Relaxed structures from a DFT study of interstitial Ti in Mg3CdTe4 (P-43m)

They can include metastable forms and reference structures, such as a clean host or a free molecule. Learned potentials proposed many of the starting structures, and made any amorphous part.

A periodic cell (Cd6Mg18Te24Ti, charge +4), relaxed in r2SCAN+rVV10:
49
Lattice="6.4584 -6.4584 6.4584 6.4584 -6.4584 -6.4584 6.4584 12.9167 0" pbc="T T T"
Te 8.139 -4.774 -4.772
Te 11.192 -1.713 -4.8
Te 11.253 4.819 -4.764
Ti 9.672 -3.24 -3.255
Mg 9.685 0.247 -3.262
Mg 9.674 -6.72 -3.227
Mg 6.17 -3.262 -3.228
Mg 12.897 3.228 -3.228
Mg 9.628 6.443 -3.223
Te 11.221 -4.757 -1.738
Te 8.137 -1.706 -1.743
Te 4.823 1.575 -1.728
Te 11.267 -11.243 -1.626
Te 14.581 -1.596 -1.614
Te 11.308 1.636 -1.616
Te 8.085 4.755 -1.626
Te 14.504 4.789 -1.605
Te 11.225 8.026 -1.593
Te 8.109 11.23 -1.624
Mg 3.203 3.21 -0.265
Cd 6.746 6.736 -0.271
Mg 16.155 -3.187 0.009
Cd 12.953 0.026 -0.006
Mg 16.052 3.151 0.001
Mg 9.754 3.263 -0.009
Cd 12.868 6.405 0.004
Mg 9.638 9.619 0.016
Cd 13.127 -6.722 0.247
Mg 9.678 -3.231 0.206
Cd 6.208 0.24 0.24
Te 11.169 -8.095 1.591
Te 8.047 -4.87 1.609
Te 14.484 -4.753 1.595
Te 4.842 -1.718 1.595
Te 11.302 -1.594 1.613
Te 8.172 1.603 1.586
Te 14.516 1.613 1.674
Te 11.286 4.812 1.663
Te 8.087 8.081 1.709
Mg 9.591 -6.488 3.215
Mg 6.457 -3.296 3.213
Mg 12.872 -3.178 3.224
Mg 9.741 0 3.225
Mg 12.891 3.21 3.226
Mg 6.713 3.257 3.193
Mg 9.728 6.447 3.227
Te 8.047 -1.602 4.736
Te 11.232 1.647 4.848
Cd 12.62 6.16 6.184

A periodic cell (Cd6Mg18Te24Ti, charge +2, atomic moments summing to 1.6 μB), relaxed in r2SCAN+rVV10:
49
Lattice="6.4584 -6.4584 6.4584 6.4584 -6.4584 -6.4584 6.4584 12.9167 0" pbc="T T T"
Te 8.219 -4.845 -4.869
Te 8.072 1.638 -4.821
Te 11.343 4.87 -4.792
Mg 6.443 -3.275 -3.286
Mg 9.719 -0.012 -3.304
Mg 6.457 3.243 -3.202
Mg 12.873 3.175 -3.218
Mg 9.722 6.485 -3.21
Mg 9.486 -6.591 -3.053
Mg 13.061 -3.042 -3.054
Te 11.295 -4.839 -1.777
Te 8.21 -1.765 -1.764
Te 8.117 4.821 -1.67
Te 11.323 -11.222 -1.625
Te 4.857 -4.8 -1.6
Te 11.241 1.571 -1.621
Te 14.656 -1.53 -1.512
Te 4.822 1.629 -1.503
Te 14.451 4.711 -1.514
Cd 6.64 -0.207 -0.217
Mg 3.072 3.404 -0.144
Cd 6.527 6.465 -0.06
Cd 12.908 -6.436 0.003
Mg 9.719 -3.281 0.003
Mg 9.652 3.226 -0.032
Mg 9.649 9.701 -0.021
Mg 16.202 -3.213 0.076
Cd 12.908 0.034 0.07
Mg 16.159 3.197 0.069
Cd 12.849 6.429 0.071
Te 11.296 -8.053 1.642
Te 8.092 -4.828 1.626
Te 11.259 -1.66 1.638
Te 4.787 -1.474 1.604
Ti 4.862 1.595 1.582
Te 7.926 1.638 1.605
Te 4.878 4.704 1.584
Te 8.094 8.091 1.643
Te 14.548 1.637 1.694
Te 11.215 4.775 1.667
Mg 6.431 -3.205 3.163
Mg 9.686 0.041 3.183
Mg 12.877 3.206 3.249
Mg 9.73 6.508 3.242
Mg 9.665 -6.459 3.255
Te 8.002 -1.534 4.709
Te 14.542 4.808 4.793
Te 11.245 1.609 4.854
Cd 12.93 6.431 6.394

A periodic cell (Cd6Mg18Te24Ti, atomic moments summing to 1.6 μB), relaxed in r2SCAN+rVV10:
49
Lattice="6.4584 -6.4584 6.4584 6.4584 -6.4584 -6.4584 6.4584 12.9167 0" pbc="T T T"
Te 11.478 4.981 -5.008
Te 8.145 1.624 -4.739
Te 8.146 -4.852 -4.501
Mg 12.8 3.282 -3.318
Mg 9.779 6.272 -3.307
Mg 6.34 -3.2 -3.16
Mg 12.87 -3.229 -3.232
Mg 9.755 -0.057 -3.225
Mg 6.485 3.239 -3.222
Mg 9.703 -6.517 -2.965
Te 17.471 1.837 -1.826
Te 8.138 -1.698 -1.643
Te 14.534 -1.733 -1.576
Te 4.895 1.574 -1.561
Te 11.31 1.599 -1.626
Te 14.502 4.705 -1.571
Te 8.117 4.78 -1.609
Te 11.281 7.97 -1.641
Te 8.161 10.979 -1.597
Te 11.361 -4.85 -1.542
Ti 2.903 0.095 -0.079
Mg 9.716 -3.265 0.025
Cd 6.694 0.021 -0.007
Cd 12.949 -0.026 0.01
Mg 3.026 3.138 -0.043
Mg 9.732 3.196 0.007
Cd 6.438 6.392 0.002
Cd 12.923 6.4 -0.012
Cd 12.951 -6.46 0.131
Mg 16.235 -3.173 0.144
Mg 16.096 3.222 0.141
Mg 9.688 9.411 0.058
Te 4.728 -1.525 1.513
Te 8.006 -4.779 1.61
Te 4.757 4.727 1.561
Te 11.206 -8.022 1.719
Te 11.274 -1.651 1.672
Te 14.556 1.54 1.711
Te 8.148 1.655 1.706
Te 11.3 4.796 1.673
Te 8.01 7.986 1.706
Mg 6.347 -3.119 3.135
Mg 12.859 3.115 3.234
Mg 9.491 -6.402 3.327
Mg 9.711 -0.013 3.288
Mg 9.615 6.342 3.253
Te 7.999 -1.602 4.803
Te 11.248 1.606 4.9
Cd 7.165 -5.277 5.277

A periodic cell (Cd6Mg18Te24Ti, atomic moments summing to 2.5 μB), relaxed in r2SCAN+rVV10 with forces of up to 0.11 eV/Å left:
49
Lattice="6.4584 -6.4584 6.4584 6.4584 -6.4584 -6.4584 6.4584 12.9167 0" pbc="T T T"
Te 11.378 4.921 -4.929
Te 11.268 -1.646 -4.829
Te 8.155 1.647 -4.809
Te 8.152 -4.768 -4.584
Mg 12.898 3.27 -3.284
Mg 9.73 6.43 -3.273
Mg 9.702 -0.013 -3.2
Mg 6.41 -3.142 -3.143
Mg 9.734 -6.446 -3.047
Te 4.838 1.73 -1.706
Te 11.297 1.658 -1.653
Te 17.668 1.669 -1.683
Te 8.141 11.033 -1.724
Te 11.339 -4.789 -1.562
Te 14.552 -1.661 -1.636
Te 8.071 -1.587 -1.572
Te 8.121 4.838 -1.643
Te 14.545 4.778 -1.606
Te 11.333 8.027 -1.645
Ti 3.048 0.01 -0.05
Cd 12.958 -6.446 0.045
Mg 9.666 -3.228 0.021
Mg 16.195 -3.192 0.014
Cd 6.341 0.019 -0.006
Cd 12.92 -0.003 -0.041
Mg 3.19 3.202 0.021
Mg 9.659 3.192 -0.01
Mg 16.147 3.224 0.039
Cd 6.443 6.438 -0.015
Cd 12.93 6.405 0.017
Mg 9.742 9.554 -0.007
Te 11.28 -8.064 1.646
Te 8.078 -4.845 1.641
Te 11.277 -1.613 1.621
Te 8.051 1.602 1.621
Te 14.553 1.592 1.619
Te 11.238 4.809 1.626
Te 8.061 8.07 1.625
Te 4.749 -1.669 1.704
Mg 12.837 3.137 3.148
Mg 12.983 -3.165 3.163
Mg 9.662 -0.01 3.225
Mg 6.456 3.228 3.212
Mg 9.644 6.444 3.222
Mg 9.656 -6.464 3.268
Mg 6.494 -3.264 3.27
Te 8.085 -1.636 4.843
Te 11.254 1.611 4.825
Cd 6.576 -6.308 6.276

A periodic cell (Cd6Mg18Te24Ti, charge -2, atomic moments summing to 1.5 μB), relaxed in r2SCAN+rVV10:
49
Lattice="6.4584 -6.4584 6.4584 6.4584 -6.4584 -6.4584 6.4584 12.9167 0" pbc="T T T"
Cd 13.84 5.259 -5.358
Te 7.899 -4.654 -4.878
Te 11.282 -1.556 -4.792
Te 11.143 4.707 -4.713
Mg 9.67 -6.485 -3.428
Mg 12.947 -3.14 -3.169
Mg 9.556 -0.057 -3.195
Mg 12.881 3.138 -3.175
Mg 9.64 6.493 -3.235
Mg 6.459 -3.076 -3.114
Te 4.649 1.519 -1.981
Te 8.109 -8.11 -1.674
Te 11.252 -4.828 -1.69
Te 8.022 4.791 -1.678
Te 11.164 8.163 -1.653
Te 14.602 -1.571 -1.606
Te 11.229 1.566 -1.607
Te 7.895 -1.388 -1.507
Cd 12.967 -6.495 -0.158
Mg 9.584 -3.103 -0.212
Mg 16.25 3.086 -0.203
Cd 12.857 6.489 -0.146
Mg 16.148 -3.268 -0.039
Cd 12.912 -0.005 0.032
Mg 9.675 3.253 -0.035
Cd 6.465 6.457 0
Ti 3.222 0.001 0.106
Mg 3.367 3.116 0.069
Mg 9.544 9.801 0.074
Cd 5.508 1.204 1.13
Te 11.375 -8.199 1.405
Te 7.999 -4.72 1.41
Te 14.536 -4.863 1.555
Te 5.011 -1.809 1.583
Te 11.261 -1.677 1.569
Te 14.564 1.662 1.572
Te 11.288 4.852 1.556
Te 8.097 8.012 1.674
Te 8.222 1.742 1.751
Mg 9.692 -6.456 2.663
Mg 12.874 -3.298 3.156
Mg 9.738 -0.036 3.221
Mg 12.958 3.295 3.154
Mg 6.459 -3.386 3.345
Mg 9.82 6.509 3.269
Te 8.274 -7.985 4.47
Te 8.213 -1.707 4.801
Te 11.358 1.662 4.782
Te 11.486 7.838 4.954

A periodic cell (Cd6Mg18Te24Ti, charge -4), relaxed in r2SCAN+rVV10:
49
Lattice="6.4584 -6.4584 6.4584 6.4584 -6.4584 -6.4584 6.4584 12.9167 0" pbc="T T T"
Te 10.982 -1.167 -5.035
Te 11.313 4.827 -4.896
Te 7.862 -4.784 -4.772
Ti 10.213 -3.553 -3.722
Mg 9.938 -6.435 -3.433
Mg 9.653 6.427 -3.368
Mg 6.298 -3.19 -3.193
Mg 9.643 0.247 -3.163
Mg 12.89 3.281 -3.196
Te 8.32 -1.843 -1.892
Te 4.981 1.454 -1.873
Te 8.089 4.81 -1.855
Te 8.204 -8.012 -1.766
Te 14.516 -1.706 -1.587
Te 11.187 8.022 -1.647
Te 11.233 1.833 -1.512
Te 11.271 -4.718 -1.4
Cd 13.011 -6.557 -0.16
Cd 6.53 -6.462 -0.11
Mg 16.226 -3.289 -0.085
Cd 12.864 0.014 -0.079
Mg 3.445 3.07 -0.106
Mg 16.136 3.198 -0.126
Mg 9.643 -3.142 0.142
Mg 9.654 9.623 0.058
Mg 9.409 3.395 0.237
Cd 7.401 5.321 1.039
Cd 5.336 1.292 1.182
Te 8.323 1.173 1.442
Te 11.257 -8.119 1.499
Te 14.516 -4.805 1.5
Te 4.961 -1.8 1.475
Te 8.041 -4.846 1.643
Te 14.532 1.677 1.554
Te 11.407 4.855 1.611
Te 11.308 -1.567 1.67
Te 7.992 8.172 1.652
Mg 6.714 3.206 2.789
Mg 9.713 -6.485 3.114
Mg 12.924 -3.253 3.096
Mg 9.514 6.314 3.075
Mg 6.368 -3.307 3.243
Mg 12.858 3.163 3.253
Mg 9.817 0.047 3.391
Te 8.176 -8.161 4.735
Te 8.168 -1.808 4.755
Te 11.199 7.943 4.761
Te 11.467 1.564 4.955
Cd 6.551 -6.511 6.358

A periodic cell (Cd6Mg18Te24Ti, charge -3, atomic moments summing to 2 μB), relaxed in r2SCAN+rVV10 with forces of up to 0.11 eV/Å left:
49
Lattice="6.4584 -6.4584 6.4584 6.4584 -6.4584 -6.4584 6.4584 12.9167 0" pbc="T T T"
Te 7.939 -4.87 -4.881
Te 11.304 4.787 -4.865
Te 8.11 1.608 -4.845
Ti 10.211 -3.347 -3.558
Mg 9.835 -6.431 -3.343
Mg 6.361 -3.266 -3.26
Mg 9.671 6.435 -3.347
Mg 9.75 0.023 -3.211
Mg 12.906 3.228 -3.207
Te 8.219 -1.824 -1.823
Te 4.936 1.493 -1.789
Te 8.101 4.8 -1.847
Te 8.13 -8.019 -1.727
Te 11.209 8.055 -1.654
Te 11.25 1.704 -1.572
Te 11.378 -4.903 -1.452
Te 14.595 -1.687 -1.499
Cd 6.482 -6.453 -0.054
Mg 16.256 -3.37 -0.054
Mg 3.306 3.06 -0.137
Mg 16.125 3.215 -0.126
Cd 13.106 -6.632 0.025
Mg 3.2 -3.191 -0.005
Mg 9.741 -3.224 0.001
Cd 12.892 0 -0.022
Mg 9.486 3.322 0.121
Cd 7.486 5.353 1.006
Cd 5.351 1.349 1.229
Te 4.525 5.208 1.184
Te 11.245 -8.135 1.547
Te 4.9 -1.637 1.474
Te 8.061 -4.797 1.592
Te 11.273 -1.608 1.633
Te 8.266 1.325 1.568
Te 14.554 1.681 1.571
Te 11.366 4.82 1.599
Te 8.049 8.21 1.6
Mg 6.739 3.398 2.894
Mg 9.688 -6.434 3.133
Mg 12.898 -3.254 3.13
Mg 6.348 -3.235 3.146
Mg 9.499 6.321 3.071
Mg 12.853 3.161 3.244
Mg 9.816 0.029 3.384
Te 8.109 -8.092 4.722
Te 8.101 -1.78 4.724
Te 11.185 8.016 4.691
Te 11.494 1.524 4.937
Cd 12.833 6.391 6.31

A periodic cell (Cd6Mg18Te24Ti, charge -1, atomic moments summing to 0.9 μB), relaxed in r2SCAN+rVV10:
49
Lattice="6.4584 -6.4584 6.4584 6.4584 -6.4584 -6.4584 6.4584 12.9167 0" pbc="T T T"
Te 11.485 4.892 -5.01
Te 11.186 -1.715 -4.812
Te 8.151 1.578 -4.779
Te 7.967 -5.044 -4.549
Mg 12.853 3.248 -3.303
Mg 9.798 6.24 -3.347
Mg 9.77 -6.589 -3.13
Mg 12.975 -3.116 -3.107
Mg 9.597 -0.139 -3.095
Mg 6.539 -3.15 -3.047
Te 4.883 1.446 -1.893
Te 11.286 1.594 -1.656
Te 11.324 7.925 -1.719
Te 11.337 -4.85 -1.597
Te 14.582 4.672 -1.592
Te 8.09 4.779 -1.647
Te 8.232 11.103 -1.566
Te 14.602 -1.626 -1.473
Te 7.937 -1.492 -1.397
Mg 9.615 -3.212 -0.1
Cd 12.95 6.367 -0.057
Ti 3.186 0.268 0.013
Mg 3.153 3.072 -0.045
Mg 16.173 3.098 0.04
Mg 9.704 3.193 -0.032
Cd 6.379 6.344 -0.005
Mg 9.63 9.262 -0.03
Cd 12.946 -6.469 0.061
Mg 16.253 -3.244 0.136
Cd 12.9 0.046 0.061
Cd 5.471 1.266 1.179
Te 4.627 -1.795 1.415
Te 11.349 -8.223 1.6
Te 8.052 -4.853 1.575
Te 11.252 -1.665 1.612
Te 11.335 4.748 1.631
Te 14.583 1.567 1.726
Te 7.99 7.889 1.7
Te 8.176 1.741 1.758
Mg 6.408 -3.11 3.046
Mg 9.632 -6.598 3.079
Mg 12.936 -3.232 3.166
Mg 9.698 -0.032 3.244
Mg 9.688 6.312 3.222
Mg 12.941 3.186 3.283
Te 11.18 8.192 4.594
Te 8.056 -1.643 4.797
Te 11.278 1.594 4.845
Cd 7.366 -5.25 5.264

A periodic cell (Cd6Mg18Te24Ti, charge -1, atomic moments summing to 2 μB), relaxed in r2SCAN+rVV10:
49
Lattice="6.4584 -6.4584 6.4584 6.4584 -6.4584 -6.4584 6.4584 12.9167 0" pbc="T T T"
Te 11.489 4.937 -5.001
Te 11.186 -1.718 -4.837
Te 8.171 1.618 -4.818
Te 8.081 -4.877 -4.548
Mg 12.824 3.261 -3.303
Mg 9.831 6.298 -3.318
Mg 12.868 -3.249 -3.226
Mg 9.674 -0.05 -3.178
Mg 6.434 -3.169 -3.126
Mg 9.659 -6.504 -3.02
Te 4.856 1.814 -1.82
Te 17.552 1.72 -1.728
Te 11.305 7.993 -1.651
Te 11.288 -4.817 -1.553
Te 14.54 -1.745 -1.579
Te 11.284 1.615 -1.628
Te 14.512 4.691 -1.561
Te 8.172 4.829 -1.598
Te 8.002 -1.538 -1.517
Te 8.204 11.006 -1.536
Ti 3.198 0.134 -0.079
Mg 9.642 -3.201 0.002
Cd 12.942 -0.012 -0.021
Cd 6.233 0.116 0.043
Mg 3.077 3.13 -0.031
Mg 9.69 3.166 0.044
Cd 6.397 6.364 0.009
Cd 12.888 6.363 -0.021
Cd 12.888 -6.447 0.098
Mg 16.276 -3.195 0.098
Mg 16.147 3.213 0.12
Mg 9.67 9.362 0.079
Te 8.001 -4.815 1.559
Te 11.282 -1.625 1.635
Te 11.227 -8.037 1.739
Te 4.632 -1.727 1.677
Te 14.587 1.527 1.679
Te 8.044 1.603 1.657
Te 11.312 4.74 1.699
Te 7.997 7.925 1.728
Mg 6.409 -3.204 3.202
Mg 13.071 -3.137 3.152
Mg 9.666 -0.014 3.245
Mg 9.517 -6.37 3.318
Mg 12.972 3.123 3.266
Mg 9.656 6.33 3.275
Te 8.008 -1.586 4.832
Te 11.27 1.587 4.838
Cd 7.33 -5.309 5.301

A periodic cell (Cd6Mg18Te24Ti, charge +1, atomic moments summing to 2.1 μB), relaxed in r2SCAN+rVV10:
49
Lattice="6.4584 -6.4584 6.4584 6.4584 -6.4584 -6.4584 6.4584 12.9167 0" pbc="T T T"
Te 8.196 -4.834 -4.849
Te 8.083 1.631 -4.827
Te 11.334 4.855 -4.803
Mg 6.464 -3.261 -3.277
Mg 9.713 -0.026 -3.291
Mg 6.459 3.232 -3.214
Mg 12.891 3.186 -3.221
Mg 9.716 6.474 -3.223
Mg 9.542 -6.585 -3.101
Mg 13.055 -3.097 -3.105
Te 11.283 -4.825 -1.753
Te 8.156 -1.705 -1.711
Te 8.113 4.822 -1.667
Te 11.319 -11.246 -1.617
Te 4.849 -4.808 -1.623
Te 11.249 1.588 -1.633
Te 4.8 1.657 -1.574
Te 14.623 -1.55 -1.529
Te 14.467 4.742 -1.534
Cd 6.572 -0.138 -0.137
Mg 3.11 3.361 -0.131
Cd 12.887 -6.419 -0.013
Mg 9.71 -3.266 -0.015
Cd 0.04 -0.009 -0.03
Mg 9.662 3.228 -0.024
Cd 6.494 6.435 -0.031
Mg 9.659 9.689 -0.018
Mg 16.189 -3.221 0.056
Cd 12.896 0.034 0.058
Mg 16.159 3.208 0.051
Cd 12.858 6.449 0.058
Te 11.296 -8.065 1.638
Te 8.094 -4.824 1.624
Te 11.265 -1.657 1.636
Te 4.762 -1.567 1.635
Ti 4.883 1.569 1.563
Te 8.018 1.664 1.635
Te 4.861 4.723 1.602
Te 8.09 8.081 1.638
Te 14.546 1.641 1.681
Te 11.229 4.797 1.663
Mg 9.676 -6.455 3.245
Mg 6.434 -3.213 3.18
Mg 9.686 0.029 3.195
Mg 12.882 3.217 3.246
Mg 9.714 6.498 3.252
Te 8.011 -1.55 4.74
Te 11.261 1.613 4.849
Te 14.547 4.811 4.797

A periodic cell (Cd6Mg18Te24Ti, charge +3, atomic moments summing to 0.9 μB), relaxed in r2SCAN+rVV10:
49
Lattice="6.4584 -6.4584 6.4584 6.4584 -6.4584 -6.4584 6.4584 12.9167 0" pbc="T T T"
Te 8.109 -4.824 -4.822
Te 11.225 -1.664 -4.835
Te 11.255 4.815 -4.777
Ti 9.671 -3.242 -3.253
Mg 9.671 -6.66 -3.228
Mg 6.266 -3.264 -3.23
Mg 9.678 0.184 -3.25
Mg 12.898 3.222 -3.228
Mg 9.638 6.45 -3.228
Te 11.252 -4.807 -1.683
Te 8.103 -1.662 -1.684
Te 4.823 1.583 -1.713
Te 11.264 -11.249 -1.629
Te 14.571 -1.611 -1.624
Te 11.297 1.634 -1.624
Te 8.088 4.766 -1.631
Te 14.509 4.795 -1.617
Te 11.238 8.045 -1.612
Te 8.104 11.235 -1.629
Mg 3.205 3.211 -0.211
Cd 6.678 6.671 -0.215
Mg 16.146 -3.2 0.006
Cd 12.94 0.013 -0.014
Mg 16.066 3.173 0.002
Mg 9.739 3.252 -0.003
Cd 12.876 6.419 -0.005
Mg 9.651 9.63 0.009
Cd 13.064 -6.667 0.191
Mg 9.677 -3.236 0.162
Cd 6.272 0.182 0.184
Te 11.194 -8.111 1.611
Te 8.05 -4.862 1.62
Te 14.498 -4.777 1.603
Te 4.831 -1.699 1.601
Te 11.296 -1.607 1.621
Te 8.147 1.621 1.604
Te 14.517 1.614 1.657
Te 11.285 4.819 1.654
Te 8.085 8.08 1.691
Mg 9.611 -6.487 3.214
Mg 6.452 -3.279 3.213
Mg 12.882 -3.195 3.221
Mg 9.724 0.002 3.22
Mg 6.621 3.249 3.209
Mg 12.894 3.212 3.222
Mg 9.715 6.447 3.228
Te 8.052 -1.609 4.751
Te 11.239 1.645 4.838
Cd 12.68 6.22 6.239

A periodic cell (Cd6Mg18Te24Ti, charge +3, atomic moments summing to 0.9 μB), relaxed in r2SCAN+rVV10 with forces of up to 0.12 eV/Å left:
49
Lattice="6.4584 -6.4584 6.4584 6.4584 -6.4584 -6.4584 6.4584 12.9167 0" pbc="T T T"
Te 8.052 -4.82 -4.891
Te 11.25 -1.634 -4.786
Te 8.092 1.66 -4.801
Te 11.282 4.828 -4.791
Mg 9.67 -6.494 -3.447
Mg 12.792 3.088 -3.313
Mg 6.544 -3.326 -3.158
Mg 9.705 0.04 -3.221
Mg 9.618 6.384 -3.223
Te 8.037 -1.576 -1.68
Te 11.213 8.108 -1.695
Te 8.139 -8.053 -1.58
Te 11.203 -4.9 -1.59
Te 14.538 -1.68 -1.572
Te 11.261 1.636 -1.574
Te 4.824 1.661 -1.624
Te 8.057 4.801 -1.598
Te 8.061 11.211 -1.634
Ti 9.684 -6.478 -0.011
Cd 13.141 -6.469 -0.024
Mg 16.184 -3.246 0.015
Mg 9.659 -3.033 -0.018
Cd 6.434 0.035 0.004
Cd 12.902 -0.02 -0.005
Mg 16.155 2.99 -0.017
Mg 3.258 3.238 0.021
Mg 9.62 3.203 0.019
Cd 6.444 6.441 0.025
Cd 12.66 6.436 -0.019
Mg 9.63 9.639 0.014
Cd 6.448 12.837 -0.007
Te 11.222 -8.056 1.559
Te 8.133 -4.904 1.554
Te 4.841 -1.697 1.569
Te 11.283 -1.628 1.65
Te 8.06 1.591 1.669
Te 14.527 1.589 1.651
Te 11.25 4.764 1.657
Te 8.097 8.056 1.672
Mg 6.546 3.328 3.148
Mg 12.905 -3.208 3.238
Mg 9.726 0.028 3.234
Mg 12.895 3.17 3.229
Mg 9.634 6.38 3.245
Mg 6.369 -3.182 3.296
Mg 9.673 -6.48 3.421
Te 8.14 -1.686 4.773
Te 11.311 7.999 4.774
Te 11.289 1.615 4.855

A periodic cell (Cd6Mg18Te24Ti, atomic moments summing to 1.6 μB), relaxed in r2SCAN+rVV10:
49
Lattice="6.4584 -6.4584 6.4584 6.4584 -6.4584 -6.4584 6.4584 12.9167 0" pbc="T T T"
Cd 12.92 6.434 -6.394
Te 8.218 1.569 -4.879
Te 11.354 -1.526 -4.83
Te 11.303 4.752 -4.81
Te 8.083 -4.889 -4.719
Mg 12.994 3.189 -3.261
Mg 9.765 6.423 -3.215
Mg 9.599 -6.587 -3.065
Mg 6.565 -3.16 -3.116
Mg 9.554 -0.109 -3.085
Te 4.888 1.775 -1.941
Te 11.346 1.579 -1.74
Te 11.264 -4.875 -1.583
Te 4.861 -4.843 -1.636
Te 14.534 -1.714 -1.649
Te 1.699 -1.602 -1.587
Te 17.766 1.57 -1.59
Te 8.112 4.736 -1.596
Te 14.48 4.729 -1.49
Te 7.897 -1.475 -1.425
Mg 16.206 -3.266 -0.059
Mg 9.633 -3.13 -0.102
Cd 12.984 0.032 -0.057
Mg 9.751 -9.735 0.05
Cd 12.938 -6.493 0.026
Mg 3.294 -3.241 -0.012
Mg 9.979 3.238 -0.016
Cd 6.511 6.588 -0.017
Cd 6.501 -6.377 0.064
Mg 3.345 3.046 0.114
Ti 6.388 2.98 0.099
Cd 5.283 0.778 1.2
Te 11.302 -1.567 1.522
Te 8.17 -4.78 1.64
Te 8.396 1.714 1.634
Te 8.197 8.06 1.636
Te 11.336 -8.142 1.666
Te 14.611 1.575 1.668
Te 11.391 4.87 1.688
Te 4.74 -1.856 1.875
Mg 13.004 -3.177 2.944
Mg 9.714 -6.489 3.183
Mg 6.445 3.085 3.196
Mg 13.034 3.248 3.229
Mg 9.731 -0.11 3.278
Mg 9.705 6.389 3.282
Mg 6.572 -3.3 3.352
Te 11.35 1.633 4.748
Te 8.182 -1.703 4.949

A periodic cell (Cd6Mg18Te24Ti, atomic moments summing to 1.6 μB), relaxed in r2SCAN+rVV10:
49
Lattice="6.4584 -6.4584 6.4584 6.4584 -6.4584 -6.4584 6.4584 12.9167 0" pbc="T T T"
Ti 7.813 -7.76 -5.095
Te 11.339 -1.603 -4.813
Te 8.187 1.626 -4.767
Te 8.328 -4.818 -4.687
Te 11.333 4.635 -4.684
Mg 6.542 -3.266 -3.261
Mg 9.762 6.399 -3.255
Mg 12.97 -3.183 -3.195
Mg 9.728 -0.039 -3.17
Mg 6.538 3.225 -3.199
Mg 9.909 -6.32 -3.064
Mg 12.814 3.055 -3.043
Te 8.081 -8.037 -1.769
Te 4.948 -4.916 -1.696
Te 4.848 1.658 -1.673
Te 1.736 -1.711 -1.622
Te 8.098 -1.663 -1.597
Te 14.65 -1.602 -1.629
Te 8.144 4.843 -1.598
Te 11.464 -4.763 -1.468
Te 11.271 1.495 -1.44
Cd 12.663 -12.62 -0.199
Mg 3.362 -3.338 -0.153
Mg 9.653 -9.615 -0.058
Cd 6.518 -6.49 0.015
Mg 16.22 -3.253 0.01
Mg 9.711 -3.231 0.048
Cd 6.451 0.035 -0.041
Mg 3.297 3.225 0.017
Cd 6.452 6.496 -0.047
Cd 13.036 -6.509 0.105
Cd 13.019 -0.088 0.112
Mg 9.696 3.229 0.064
Te 11.31 -8.131 1.629
Te 4.723 -1.562 1.554
Te 14.638 1.644 1.638
Te 8.032 8.233 1.554
Te 8.117 -4.845 1.659
Te 11.317 -1.671 1.701
Te 8.07 1.622 1.659
Te 11.322 4.834 1.659
Mg 6.456 -3.132 3.111
Mg 9.629 6.521 3.108
Mg 9.68 -0.023 3.225
Mg 12.98 3.22 3.248
Mg 9.729 -6.496 3.256
Te 4.636 -4.586 4.553
Te 8.108 -1.671 4.827
Te 11.281 1.629 4.766

A periodic cell (Cd6Mg18Te24Ti, charge -1, atomic moments summing to 2 μB), relaxed in r2SCAN+rVV10:
49
Lattice="6.4584 -6.4584 6.4584 6.4584 -6.4584 -6.4584 6.4584 12.9167 0" pbc="T T T"
Cd 12.892 6.369 -6.415
Te 8.115 1.571 -4.852
Te 8.01 -4.809 -4.85
Te 11.201 -1.583 -4.84
Te 11.23 4.752 -4.817
Mg 9.823 -6.373 -3.406
Mg 9.678 6.457 -3.254
Mg 12.936 3.217 -3.232
Mg 6.536 -3.155 -3.14
Mg 9.58 -0.087 -3.124
Te 4.656 1.795 -1.868
Te 8.158 -8.049 -1.757
Te 14.464 -1.722 -1.712
Te 11.283 1.62 -1.68
Te 11.283 8.076 -1.68
Te 17.69 1.504 -1.573
Te 8.094 4.808 -1.64
Te 8.117 11.254 -1.618
Te 11.149 -4.751 -1.495
Te 7.861 -1.43 -1.479
Mg 9.669 -9.667 -0.065
Cd 6.503 -6.474 -0.095
Mg 16.087 -3.259 -0.051
Cd 12.93 -0.006 -0.066
Cd 12.861 -6.438 -0.022
Mg 9.502 -3.04 -0.007
Mg 9.757 3.248 -0.028
Mg 3.153 3.26 -0.018
Cd 6.481 6.431 0.041
Mg 9.695 9.614 0.004
Cd 5.311 1.174 0.795
Te 11.308 -8.163 1.599
Te 8.115 -4.892 1.581
Te 11.326 -1.63 1.588
Te 14.552 1.633 1.589
Te 11.345 4.842 1.605
Te 4.897 -1.925 1.696
Te 8.382 1.63 1.697
Te 8.111 8.046 1.663
Mg 12.965 -3.23 3.143
Ti 6.372 0.13 3.071
Mg 6.33 3.1 3.101
Mg 9.692 -6.536 3.159
Mg 12.935 3.217 3.21
Mg 9.671 6.362 3.232
Mg 6.465 -3.479 3.285
Mg 9.847 -0.025 3.288
Te 8.047 -1.647 4.741
Te 11.36 1.648 4.878
